First-principles data

| Crystal | Symmetry | Functional | Result |
|---|---|---|---|
| tetragonal Ba₂Ag₂Au₄Al | I4/mmm, No. 139 | r2SCAN meta-GGA | heat of formation -0.5 eV/atom |
| tetragonal Ti₂Co₃In | P4/mmm, No. 123 | r2SCAN meta-GGA | N_3d(EF) of Ti in states/(eV·Ti atom) 0.43; N_3d(EF) of Co in states/(eV·Co atom) 0.23; N_5s(EF) of In in states/(eV·In atom) 0.028; N_5p(EF) of In in states/(eV·In atom) 0.13 |
| tetragonal Y₂MgSi₂ | P4/mbm, No. 127 | r2SCAN meta-GGA | bare intraband plasma frequency ħω_p 2.74 eV; minimum Drude plasma frequency over polarization directions 2.40 eV; lowest plasmon frequency 14.61 eV; solar absorptance αs (opaque) 53 %; visible light transmission (VLT) through a 10 nm film 22 %; spectral width of the indefinite-permittivity range 0.00 eV |
| monoclinic Tl₃Ac₂NpSe₆ | C2/m, No. 12 | r²SCAN+rVV10 | max. atomic-sphere spin moment ms 3.73 Bohr magnetons |
| monoclinic YCrO₄F | C2/m, No. 12 | r2SCAN meta-GGA | m*_DOS (electrons) 2.2 m_0; effective density of states for electrons at T = 300 K 8.1e+19 cm⁻³; gap to the next-higher conduction band 0.13 eV; effective mass (holes) 7.8 m_0; hole DOS mass mdh 12 m_0; valence-band effective DOS at 300 K 1.1e+21 cm⁻³ |
| monoclinic IrVTe₄ | Cm, No. 8 | r²SCAN+rVV10 | stiffness matrix element C46 -14.0 GPa |
| rhombohedral YScPTe | R3m, No. 160 | r2SCAN meta-GGA | real permittivity ε′ at 633 nm 6.9; imaginary permittivity ε″ at 633 nm 12 |
| monoclinic La₈RhSb₂ | C2/m, No. 12 | r2SCAN meta-GGA | ⟨V_Bader⟩(La) 32.3 Å^3; ⟨V_Bader⟩(Rh) 34.0 Å^3; ⟨V_Bader⟩(Sb) 41.9 Å^3 |
| triclinic Na₂H₄Te₂O₇ | P1̄, No. 2 | r2SCAN meta-GGA | stiffness matrix element C45 -2.6 GPa; stiffness matrix element C46 2.4 GPa; stiffness matrix element C56 -0.9 GPa |
| tetragonal NbV₄Ir₅ | P4/mmm, No. 123 | r2SCAN meta-GGA | ⟨V_Bader⟩(Nb) 12.8 Å^3; ⟨V_Bader⟩(V) 9.0 Å^3; ⟨V_Bader⟩(Ir) 18.5 Å^3 |
| tetragonal GaSnMoO₆ | P4₂nm, No. 102 | HSE06 hybrid DFT | theoretical minimum direct band gap 2.36 eV |
| monoclinic zinc chromate | C2/m, No. 12 | r²SCAN shifted to the HSE06 gap | n∞ 2.22; optical permittivity ε_opt 4.91; index of refraction at 589 nm 2.33; long-wavelength birefringence 0.041; double refraction for 589 nm light 0.036; Abbe no. 14 |
| hexagonal GdPt₂In | P6₃/mmc, No. 194 | r2SCAN meta-GGA | ρ × λ (worst axis) 16.9 ×10⁻¹⁶ Ω m²; spin polarization of the current 3 % |
| cubic Ta₃CuAl₂C | Fd3̄m, No. 227 | r2SCAN meta-GGA | N_5d(EF) of Ta in states/(eV·Ta atom) 0.53; N_3d(EF) of Cu in states/(eV·Cu atom) 0.15; N_3p(EF) of Al in states/(eV·Al atom) 0.16; N_2p(EF) of C in states/(eV·C atom) 0.10 |
| Mn4CoNi3Ge4 | Pm | r2SCAN meta-GGA | volume per atom 13 Å^3/atom |
| trigonal Sc₂GaF₉ | P3̄m1, No. 164 | r2SCAN meta-GGA | B/G 2.21; longitudinal acoustic velocity 7.57 km/s; transverse acoustic velocity 4.02 km/s; Debye velocity 4.49 km/s; Debye temp. 539 K; minimal lattice thermal conductivity (k_min) 1.4 W/(m·K) |